DFT results

BaPtAuBiSb (P2_1/m, no. 11) was studied in WC, where its electronic density of states near the Fermi level (within about 0.4 eV) equals 0.351 states/eV per atom.

Within GGA-PBEsol, the neutral Rh vacancy in YRh4NiGa2 (P4/mmm, no. 123) (calculated in a cell of 32 atoms) is found to have an electronic density of states near the Fermi level (within about 0.4 eV) of 0.739 states/eV per atom, a spin polarization near the Fermi level of -21.58 %, a total spin moment per cell of 3.579 μB and a maximum atom-resolved spin moment of 0.557 μB.

MgTiGa2 (P4/mmm, no. 123) was studied in r²SCAN-L, where its electronic density of states near the Fermi level (within about 0.4 eV) equals 0.412 states/eV per atom.

A neutral Sn vacancy in SnGe3 (I-42d) (32-atom cell) was studied in HSE, where its electronic density of states near the Fermi level (within about 0.4 eV) equals 0.162 states/eV per atom.

A neutral Hf vacancy (site 2 of 2) in TiHf2NbC4 (P2/m) (32-atom cell) was studied in SCAN+rVV10, where its electronic density of states near the Fermi level (within about 0.4 eV) equals 0.232 states/eV per atom.

A neutral Al-on-Ti antisite (site 5 of 5) in TiAl (P3m1) (40-atom cell) was studied in HSE, where its electronic density of states near the Fermi level (within about 0.4 eV) equals 0.617 states/eV per atom.

The neutral Si vacancy in Zr6FeSi2 (P31m, no. 157) (calculated in a cell of 27 atoms) was studied in GGA-PBEsol, where its electronic density of states near the Fermi level (within about 0.4 eV) equals 1.070 states/eV per atom.

Within GGA-PBEsol, Al-site Cu (next to 6 Al and 8 Ru) in Ru2Al3 (I4/mmm, no. 139) (1/15 substitution) is found to have an electronic density of states near the Fermi level (within about 0.4 eV) of 0.388 states/eV per atom.

VCuGa2 (P4/mmm, no. 123) was studied in SOGGA, where its electronic density of states near the Fermi level (within about 0.4 eV) equals 0.447 states/eV per atom.

N substituting for C in La5Pb3C (P63/mcm) (1 in 4) was studied in GGA-PBEsol, where its electronic density of states near the Fermi level (within about 0.4 eV) equals 0.913 states/eV per atom.

Within r²SCAN+SOC, Ti-site Y (15-fold site) in Ti5Ge3 (P6_3/mcm, no. 193) (1/20 substitution) is found to have an electronic density of states near the Fermi level (within about 0.4 eV) of 0.671 states/eV per atom.

MgSc2SnSi (Pmc21) was studied in GGA-PBEsol, where its electronic density of states near the Fermi level (within about 0.4 eV) equals 0.464 states/eV per atom and its excess enthalpy over a mechanical mixture of P4/mbm MgSc2Sn2 and P4/mbm MgSc2Si2 equals 32.15 meV atom⁻¹.

Within r²SCAN, Sc5SiSeS4 (C2/m, no. 12) is found to have an electronic density of states near the Fermi level (within about 0.4 eV) of 0.214 states/eV per atom and an excess enthalpy over a mechanical mixture of C2/m Sc5SiSe5 and C2/m Sc5SiS5 of 0.175 meV atom⁻¹.

Within HSE, the neutral Cu self-interstitial in Ta4CuTe4Se4 (I-4m2, no. 119) (calculated in a cell of 26 atoms) is found to have an electronic density of states near the Fermi level (within about 0.4 eV) of 0.399 states/eV per atom.

Within r²SCAN+rVV10, Ti-site P in CaTi2O4 (Cmcm, no. 63) (12.5% P substitution) is found to have an electronic density of states near the Fermi level (within about 0.4 eV) of 0.351 states/eV per atom.

Ba-site Ca (12-fold site) in tI32-BaGe3 (1/8 substitution) was studied in r²SCAN+SOC, where its electronic density of states near the Fermi level (within about 0.4 eV) equals 0.375 states/eV per atom.